Simulation summary

crystal	case	theory	remark	²⁷Al Fermi contact coupling A_iso [MHz]	²⁷Al dipolar hyperfine coupling b (A∥ = a_iso + 2b) [MHz]
AlN	V_Al center, charge -2, spin 1/2, about Cs symmetry, nucleus: Al with 4 N at 1.80 to 1.93 Å, 4.98 Å from the atom with the most spin, mean of 2 alike	r²SCAN on HSE06 geometries	the isotropic part lacks core polarization	-1.32	0.49
α-Al2O3	V_Al-Ge_Al pair, charge +1, spin 3/2, about C3 symmetry, nucleus: Al with 6 O at 1.85 to 1.97 Å, 4.0 Å from the atom with the most spin, mean of 3 alike	HSE06	a state with opposed spins is lower; the ground state is unsure; the isotropic part lacks core polarization	1.42	0.67